Task: estimate the HSE06 ΔSCF on r²SCAN+rVV10 geometries result for a C atom (bonded to 3 F and C; one of 2 alike) of intact adsorbed hexafluoroacetylacetone (enol) on hydroxylated monoclinic HfO2(-111), with 2.3 terminal OH, 2.3 bridging OH and 2.3 H2O per nm² (coverage 0.76 per nm²) (remark: not checked against measurements; at best metastable, as a reacted form is lower; a bond of the surface opens).
Answer: C 1s BE shift relative to the free Hhfac molecule (C bonded to 3 F and C), 2-atom average -2.15 eV